DFT results

Q: What does r2SCAN give for cubic U$_{3}$Pt$_{3}$Sb$_{4}$ (No. 220)?
A: The surface energy γ of the lowest-energy face in its most stable termination is 0.97 J m⁻² and the work function of the most stable termination of the lowest-energy surface is 4.21 eV.

Q: What does HSE06 give for rhombohedral GeSb$_{2}$Se$_{4}$ (No. 166)?
A: The calculated minimum direct energy gap is 0.42 eV.

Task: estimate the r2SCAN result for the (110) facet of monoclinic CsRuS$_{2}$ (No. 15).
Answer: specific surface energy 0.18 J m⁻²

Q: What does r2SCAN give for monoclinic TaV$_{5}$C$_{6}$ (No. 12)?
A: The density is 7.52 g/cc, the E$_{compound}$ − E$_{competing}$ phases is 84 meV atom⁻¹, the cohesive energy E$_{c}$ is 6.95 eV/atom and the density of states at the Fermi level is 0.42 per eV per atom.

Task: estimate the the study of adsorption in HSE06 (starting from r²SCAN's structures) result for the (10-14) facet of rhombohedral LaGdO$_{2}$ (No. 166).
Answer: CO adsorption energy (HSE06) -0.98 eV

Q: What does r2SCAN give for NaAg2 (Fd-3m)?
A: The net magnetization is 0.00 μB per atom.

Q: What does r2SCAN give for the (210) surface of Hf3P (P42/n)?
A: The specific surface energy is 2.14 J m⁻².

Task: estimate the r²SCAN+rVV10 result for trigonal TaVC (No. 156).
Answer: cell volume per atom 12.3 Å³/atom

Q: What does isotropic Eliashberg theory in r²SCAN give for orthorhombic Sc$_{2}$Co$_{3}$Ge$_{5}$ (No. 36)?
A: The T$_{c}$ (iso. Eliashberg, r2SCAN) is 0.5 K.

Task: estimate the DD-r²SCANH with spin-orbit coupling result for K2ZnGeO4 (Pca21).
Answer: calculated bandgap energy 6.74 eV

Task: estimate the r2SCAN result for Cu2SnSe2S (Cc).
Answer: formation energy from the elements -0.36 eV/atom

Task: estimate the r²SCAN+rVV10 result for a neutral Cd vacancy in tetragonal Cd$_{5}$In$_{2}$Se$_{8}$ (No. 119) (Cd-rich).
Answer: defect formation energy 2.37 eV

Q: What does LDA give for cubic TaGe (No. 198)?
A: The density is 13.10 g/cc, the E$_{compound}$ − E$_{competing}$ phases is 15 meV atom⁻¹ and the density of states at the Fermi level is 0.33 per eV per atom.

Q: What does RPA, on RPBE's structures give for the (110) facet of tetragonal Al$_{2}$SiS (No. 122) (sites: 1)?
A: The CO adsorption energy E$_{ads}$ calculated within the random-phase approximation (RPA) is -0.34 eV.

Task: estimate the r²SCAN+rVV10 result for rhombohedral GaSbTe$_{2}$ (No. 160).
Answer: elongation ratio of the Wulff shape 1

Task: estimate the r²SCAN, harmonic result for hexagonal HfCo$_{3}$B$_{2}$ (No. 191).
Answer: lowest Γ-point optical phonon frequency (r2SCAN, negative if imaginary) 132 cm^-1, highest Γ-point phonon frequency without LO-TO splitting (r2SCAN) 668 cm^-1, ω$_{min}$ at cell-doubling q-points (r2SCAN, negative if imaginary) -128 cm^-1, wavenumber of the largest imaginary mode at the r²SCAN level (written as negative, 0 if absent) -128 cm^-1 and maximum phonon frequency (r2SCAN) 745 cm^-1

Task: estimate the r2SCAN result for cubic VOs (No. 221).
Answer: maximum atomic magnetic moment μ$_{max}$ 0.82 μ_B, magnetisation μ$_{0M}$ 0.31 T, magnitude of the spin polarization at the Fermi level 65 % and min(E$_{non}$-FM) − E$_{FM}$ 41.3 meV per magnetic atom

Q: What does r²SCAN+rVV10 give for zinc aluminate spinel (No. 227)?
A: The formation energy from the elements is -2.96 eV/atom.
In experiments on it, the formation enthalpy is -2067 kJ/mol (cubic).

Task: estimate the HSE06 result for BaSrHfSnO6 (F-43m).
Answer: calculated minimum direct energy gap 5.81 eV

Q: What does r²SCAN+rVV10 give for hexagonal Lu$_{5}$In$_{4}$ (No. 193)?
A: The net magnetization is 0.00 μB per atom.

Task: estimate the r²SCAN+D4 result for the (0001) facet of trigonal Bi$_{4}$GeTe$_{7}$ (No. 164).
Answer: specific surface energy 0.13 J m⁻²

Task: estimate the r2SCAN result for monoclinic CuInW$_{2}$O$_{8}$ (No. 15).
Answer: ε$_{∞}$ (r2SCAN) 7.68

Task: estimate the r2SCAN result for a (0001)-oriented surface of tantalum zinc boride Ta2ZnB (P63/mmc).
Answer: specific surface energy 1.69 J m⁻²

Task: estimate the r2SCAN result for orthorhombic BaPt$_{3}$Ga$_{5}$ (No. 63).
Answer: formation energy from the elements -0.73 eV/atom